DFT results

Formula; Case; Theory; Remark; Energy relative to the mean of the two neighbouring charge states (positive if this form is never stable) [eV]
low-density a-InGaZnO4 model with ρ = 4.75 g·cm⁻³; "O vacancy (charge +1; the missing O was bonded to 1 In and 2 Zn; nearest metals In at 1.9 Å, Zn at 2.4 Å, Zn at 2.7 Å, Ga at 3.2 Å and Ga at 3.4 Å)"; hybrid DFT (HSE06); "not checked against measurements; a learned potential made the glass"; 0.41